gaseous LuF, name: lutetium monofluoride
functional: binary-encounter-Bethe (BEB) theory on Hartree-Fock orbitals with an ωB97M-V threshold
remark: not checked against measurements; Hartree-Fock's electronic state may differ from DFT's
Maxwellian electron-impact ionization rate coefficient at Te = 2 eV: 1e-15 m³/s
Maxwellian electron-impact ionization rate coefficient at Te = 3 eV: 4.7e-15 m³/s
Maxwellian electron-impact ionization rate coefficient at Te = 5 eV: 1.8e-14 m³/s
Maxwellian electron-impact ionization rate coefficient at Te = 10 eV: 5.8e-14 m³/s

gaseous OsO4, name: osmium tetroxide
functional: binary-encounter-Bethe (BEB) theory on Hartree-Fock orbitals with an ωB97M-V threshold
remark: not checked against measurements; its ionization threshold is unsure; Hartree-Fock's electronic state may differ from DFT's
Maxwellian electron-impact ionization rate coefficient at Te = 2 eV: 4.8e-17 m³/s
Maxwellian electron-impact ionization rate coefficient at Te = 3 eV: 6.1e-16 m³/s
Maxwellian electron-impact ionization rate coefficient at Te = 5 eV: 5.7e-15 m³/s
Maxwellian electron-impact ionization rate coefficient at Te = 10 eV: 4e-14 m³/s

gaseous AlClI, name: chloroiodoaluminium
functional: binary-encounter-Bethe (BEB) theory on Hartree-Fock orbitals with an ωB97M-V threshold
remark: not checked against measurements
Maxwellian electron-impact ionization rate coefficient at Te = 2 eV: 6e-16 m³/s
Maxwellian electron-impact ionization rate coefficient at Te = 3 eV: 4.1e-15 m³/s
Maxwellian electron-impact ionization rate coefficient at Te = 5 eV: 2.3e-14 m³/s
Maxwellian electron-impact ionization rate coefficient at Te = 10 eV: 1e-13 m³/s

gaseous W(CO)5(NH3), name: amminepentacarbonyltungsten
functional: binary-encounter-Bethe (BEB) theory on Hartree-Fock orbitals with an ωB97M-V threshold
remark: not checked against measurements; its ionization threshold is unsure; Hartree-Fock's electronic state may differ from DFT's
Maxwellian electron-impact ionization rate coefficient at Te = 2 eV: 1.6e-15 m³/s
Maxwellian electron-impact ionization rate coefficient at Te = 3 eV: 7.7e-15 m³/s
Maxwellian electron-impact ionization rate coefficient at Te = 5 eV: 3.5e-14 m³/s
Maxwellian electron-impact ionization rate coefficient at Te = 10 eV: 1.5e-13 m³/s